First-principles data

ScIn3O6 [R3], on the lattice of In3GaO6
functional: PBEsol
remark: doubtful
directionally averaged hole effective mass (harmonic mean): 1.782 m_e

Ba3In2O3Se3 [Imm2], on the lattice of Ba3In2O3S3
functional: r2SCAN
remark: doubtful
directionally averaged hole effective mass (harmonic mean): 0.599 m_e

GeSi15 [Amm2], +1.5% biaxial strain in the (010) plane
functional: GFN1-xTB (tight binding)
directionally averaged hole effective mass (harmonic mean): 0.303 m_e
elastic strain energy: 5.054 meV per atom
half-trace of the in-plane stress tensor (compression negative): 2.394 GPa

LuF3 [P-3c1], +1.2% uniaxial strain along [0001]
functional: PBEsol
directionally averaged hole effective mass (harmonic mean): 2.857 m_e
stress along the uniaxial loading direction (positive for tension): 2.647 GPa

CsLi3O2 [P-3m1]
functional: r2SCAN
remark: doubtful
directionally averaged hole effective mass (harmonic mean): 5.013 m_e

CdPb2Te3 [P-3m1]
functional: rSCAN
directionally averaged hole effective mass (harmonic mean): 0.445 m_e

Sc3InAl2N6 [Cm]
functional: PBEsol
remark: doubtful
directionally averaged hole effective mass (harmonic mean): 0.649 m_e

SiO2 [P6222], +2.4% biaxial strain in the (0001) plane, other dimensions held
functional: PBE
remark: doubtful: the differences between the cells may be largely numerical noise or rounding
directionally averaged hole effective mass (harmonic mean): 2.529 m_e

cubic perovskite LAO
functional: PBEsol
remark: doubtful
directionally averaged hole effective mass (harmonic mean): 0.877 m_e

ordered SnHf0.5Ti0.5O3 [Amm2], -1.2% uniaxial strain along [001]
functional: PBEsol
directionally averaged hole effective mass (harmonic mean): 0.470 m_e
elastic strain energy: 0.848 meV per atom
stress along the uniaxial loading direction (positive for tension): -1.474 GPa

CaFCl [P63/mmc], +0.75% uniaxial strain along [1-100]
functional: PBE+D3
directionally averaged hole effective mass (harmonic mean): 1.404 m_e

α-Cs3Sb2Cl9 [P321], at 6 GPa
functional: LAK
directionally averaged hole effective mass (harmonic mean): 0.847 m_e